zinc-blende SiGe, cadmium on the silicon site (Cd(Si)), ordered alloy, ground-state structure in each charge state by HSE06 (remark: the spin is unsure; not checked against measurements) -> (0/−) thermodynamic transition level above the valence band edge 0.29 eV, pressure derivative of the (0/-1) level position above the valence-band maximum -2 meV/GPa, d[E_C − ε(0/-1)]/dP -16 meV/GPa
O-site vacancy in amorphous quaternary In–Ga–Zn–O, In:Ga:Zn = 1:3:6, 154-atom model no. 7 by r²SCAN + transition-state theory (remark: a learned potential made the glass; not checked against measurements) -> log10 D_eff [cm²/s] (T = 100 °C, E_F = CBM, trapping at q = 0) -27.5, log10 D_eff [cm²/s] (T = 200 °C, E_F = CBM, trapping at q = 0) -22.2, log10 D_eff [cm²/s] (T = 300 °C, E_F = CBM, trapping at q = 0) -18.7, log10 D_eff [cm²/s] (T = 400 °C, E_F = CBM, trapping at q = 0) -16.3
gas-phase reaction cyclo[CH(CH3)CH2CH2CH2CH2CH2] → cyclo[CH2CH2CH2CH2CH2CH] + CH3 by a collision-limit estimate on ωB97M(2)//PBE0-D3(BJ) with Lindemann falloff (remark: not checked against measurements) -> log10 of the upper limit to the rate constant in s⁻¹ at 300 °C in 100 Pa of N2 -15.2
gaseous Nb(OEt)5, name: pentaethoxoniobium by ωB97X-D3(BJ) -> length of the shortest bond between central Nb and ligand O 1.888 Å, longest Nb–O distance from the central atom to a ligand 1.913 Å, minimum O-Nb-O angle 86 deg, θ_max(O–Nb–O) 171 deg